Calculations on aqueous [Rh(C2H3N3)(H2O)5]³⁺ (octahedral, singlet, ligand bound by 1 ring N, protonated at ring N; ligand, in any protonation state: 1,2,4-triazole) with ωB97M-V/SMD//B3LYP-D4 with 12 explicit outer waters yield a total outer-water charge (IAO) of 0.94 e. With ωB97M-V/SMD//B3LYP-D4 with 12 explicit outer waters, we obtain for [Fe(C3H4N2)2(H2O)4]²⁺ in aqueous solution (octahedral, quintet, ligand bound by 2 ring N, protonated at ring N ×2; ligand, in any protonation state: pyrazole) a total outer-water charge (IAO) of 0.43 e. Calculations on [TeF4(OH)]⁻(aq) (square pyramidal, singlet) with ωB97M-V/SMD//B3LYP-D4 with 12 explicit outer waters yield a total outer-water charge (IAO) of -0.17 e. With ωB97M-V/SMD//B3LYP-D4 with 12 explicit outer waters, we obtain for [WO2(C9H6NO)(OH)2]⁻(aq) (octahedral, singlet, ligand bound by 1 phenolic O and 1 ring N; ligand, in any protonation state: 8-hydroxyquinolinate) a total outer-water charge (IAO) of -0.29 e. With ωB97M-V/SMD//B3LYP-D4 with 12 explicit outer waters, we obtain for [Zr(C2H5O2)(OH)(H2O)5]²⁺ in aqueous solution (capped octahedral, singlet, ligand bound by 1 alcohol O, protonated at alcohol O; ligand, in any protonation state: ethylene glycol) a total outer-water charge (IAO) of 0.47 e. With ωB97M-V/SMD//B3LYP-D4 with 12 explicit outer waters, we obtain for aqueous [Au(NO3)(OH)(H2O)2]⁺ (square planar, singlet, ligand bound by 1 O; ligand, in any protonation state: nitrate) a total outer-water charge (IAO) of 0.44 e. With ωB97M-V/SMD//B3LYP-D4 with 12 explicit outer waters, we obtain for [Pd(C3H2O4)2]2− in water (square planar, singlet, ligand bound by 4 carboxyl O; ligand, in any protonation state: malonate) a total outer-water charge (IAO) of -0.62 e. Calculations on Fe(C3H2O4)3³⁻ (aq) (octahedral, sextet, ligand bound by 6 carboxyl O; ligand, in any protonation state: malonate) with ωB97M-V/SMD//B3LYP-D4 with 12 explicit outer waters yield a total outer-water charge (IAO) of -0.75 e. Calculations on [Sc(C3H3O4)(H2O)5]²⁺ in aqueous solution (pentagonal bipyramidal, singlet, ligand bound by 2 carboxyl O, protonated at carboxyl O; ligand, in any protonation state: malonate) with ωB97M-V/SMD//B3LYP-D4 with 12 explicit outer waters yield a total outer-water charge (IAO) of 0.78 e. Calculations on [Sn(C6H5O2)(H2O)2]⁺(aq) (seesaw, singlet, ligand bound by 1 phenolic O and 1 phenolic OH, protonated at coordinated phenolic O; ligand, in any protonation state: catecholate) with ωB97M-V/SMD//B3LYP-D4 with 12 explicit outer waters yield a total outer-water charge (IAO) of 0.30 e. Calculations on [Rh(SO4)(H2O)5]⁺(aq) (octahedral, singlet, ligand bound by 1 sulfuryl O; ligand, in any protonation state: sulfate) with ωB97M-V/SMD//B3LYP-D4 with 12 explicit outer waters yield a total outer-water charge (IAO) of 0.63 e. Calculations on [Pb(C2H7O7P2)(H2O)4]⁺(aq) (pentagonal pyramidal, singlet, ligand bound by 2 phosphoryl O, protonated at alcohol O and phosphoryl O ×3; ligand, in any protonation state: 1-hydroxyethane-1,1-diphosphonate) with ωB97M-V/SMD//B3LYP-D4 with 12 explicit outer waters yield a total outer-water charge (IAO) of 0.33 e. With ωB97M-V/SMD//B3LYP-D4 with 12 explicit outer waters, we obtain for [Cr(SO4)2(H2O)4]⁻(aq) (octahedral, quartet, ligand bound by 2 sulfuryl O; ligand, in any protonation state: sulfate) a total outer-water charge (IAO) of 0.09 e. With ωB97M-V/SMD//B3LYP-D4 with 12 explicit outer waters, we obtain for [Y(C6H4O2)2(H2O)4]⁻(aq) (square antiprismatic, singlet, ligand bound by 4 phenolic O; ligand, in any protonation state: catecholate) a total outer-water charge (IAO) of -0.33 e. Calculations on [Hg(NH2OH)2(H2O)2]²⁺ in aqueous solution (square planar, singlet, ligand bound by 2 amine N, protonated at O on N ×2; ligand, in any protonation state: hydroxylamine) with ωB97M-V/SMD//B3LYP-D4 with 12 explicit outer waters yield a total outer-water charge (IAO) of 0.46 e. Calculations on [Sc(C2O4)(OH)(H2O)4] in aqueous solution (pentagonal bipyramidal, singlet, ligand bound by 2 carboxyl O; ligand, in any protonation state: oxalate) with ωB97M-V/SMD//B3LYP-D4 with 12 explicit outer waters yield a total outer-water charge (IAO) of 0.06 e.